DFT results

rhombohedral In2NSb in R3m, +0.75% uniaxial strain along [11-20] by DFT (r2SCAN) → average strain perpendicular to the loading direction -0.246 %
rhombohedral BiCrO3 in R32, -3% uniaxial strain along [0001] by DFT (PBEsol) → average strain perpendicular to the loading direction 0.952 %
tetragonal BaPbSn2O6 in P4/mmm, -2% uniaxial strain along [110] by DFT (PBE) → average strain perpendicular to the loading direction 0.517 %
tetragonal TiHf2C2N in I4mm, -4.5% uniaxial strain along [110] by DFT (PBEsol) → average strain perpendicular to the loading direction 0.819 %
rhombohedral InAlNSb in R3m, -0.75% uniaxial strain along [1-100] by DFT (PBE) → average strain perpendicular to the loading direction 0.314 %
Ga3V3N8 in P-6, +1.5% uniaxial strain along [0001] by DFT (PBEsol) → average strain perpendicular to the loading direction -0.473 %
trigonal PtSSe in P3m1, +2% uniaxial strain along [1-100] by PBE+D3(BJ) → average strain perpendicular to the loading direction -0.761 %
rhombohedral In4GaSb5 in R3m, +1% uniaxial strain along [11-20] by DFT (PBE) → average strain perpendicular to the loading direction -0.264 %
HfTa4NbC6 in P3m1, -1.2% uniaxial strain along [11-20] by DFT (PBEsol) → average strain perpendicular to the loading direction 0.296 %
CuAlCl4 in P-42c, -0.5% uniaxial strain along [001] by DFT (PBEsol) → average strain perpendicular to the loading direction 0.271 %
HfSnPtSe6 in P3m1, +1% uniaxial strain along [1-100] by PBE+D3(BJ) → average strain perpendicular to the loading direction -0.331 %
trigonal MgZn3S2Se2 in P3m1, -0.75% uniaxial strain along [0001] by DFT (PBE) → average strain perpendicular to the loading direction 0.193 %
Hf8N5 in P-4m2, +1.2% uniaxial strain along [001] by DFT (r2SCAN) → average strain perpendicular to the loading direction -0.272 %
hexagonal MgTe in P6_3mc, +3% uniaxial strain along [11-20] by DFT (PBEsol) → average strain perpendicular to the loading direction -1.106 %
rhombohedral Hf4ZrCN4 in R3m, +2.4% uniaxial strain along [1-100] by DFT (PBE) → average strain perpendicular to the loading direction -0.623 %
tetragonal Ru2Co2PtAl5 in P4mm, -2.4% uniaxial strain along [001] by DFT (PBE) → average strain perpendicular to the loading direction 0.752 %
trigonal Cd2STe in P3m1, +0.5% uniaxial strain along [11-20] by DFT (PBEsol) → average strain perpendicular to the loading direction -0.199 %
ilmenite-type MnSnO3, +0.75% uniaxial strain along [1-100] by DFT (PBEsol) → average strain perpendicular to the loading direction -0.276 %
Ge3Si in P-6m2, -2% uniaxial strain along [0001] by DFT (PBEsol) → average strain perpendicular to the loading direction 0.346 %
trigonal Mg2ZnO3 in P-3m1, +0.8% uniaxial strain along [0001] by DFT (r2SCAN) → average strain perpendicular to the loading direction -0.153 %
trigonal Cd6S2Se3Te in P31m, +2.4% uniaxial strain along [0001] by DFT (PBEsol) → average strain perpendicular to the loading direction -0.747 %
tetragonal LuNaSSe in I4_1md, +1.5% uniaxial strain along [110] by DFT (PBE) → average strain perpendicular to the loading direction -0.434 %
GaBNAs in P-6m2, +1% uniaxial strain along [11-20] by PBE+D3(BJ) → average strain perpendicular to the loading direction -0.254 %
rhombohedral ScInO3 in R32, -0.5% uniaxial strain along [1-100] by DFT (PBEsol) → average strain perpendicular to the loading direction 0.178 %
tetragonal FePt3 in P4/mmm, -0.8% uniaxial strain along [001] by DFT (PBEsol) → average strain perpendicular to the loading direction 0.304 %
PbGe7 in P3m1, -2% uniaxial strain along [0001] by DFT (PBE) → average strain perpendicular to the loading direction 0.437 %
AgMn4O8 in R-3m, +1.6% uniaxial strain along [11-20] by DFT (PBEsol) → average strain perpendicular to the loading direction -0.468 %
rhombohedral InGaAl2O6 in R3, +1.5% uniaxial strain along [11-20] by DFT (PBE) → average strain perpendicular to the loading direction -0.409 %
trigonal LaSc3B4O12, -1% uniaxial strain along [1-100] by DFT (PBEsol) → average strain perpendicular to the loading direction 0.416 %
trigonal CdZnO2 in P3m1, -1% uniaxial strain along [0001] by DFT (PBEsol) → average strain perpendicular to the loading direction 0.424 %
alpha-Ti2O3, +1.5% uniaxial strain along [0001] by DFT (PBEsol) → average strain perpendicular to the loading direction -0.479 %
tetragonal Fe5Co6Pt2Ni in P4mm, +3% uniaxial strain along [110] by DFT (PBEsol) → average strain perpendicular to the loading direction -0.924 %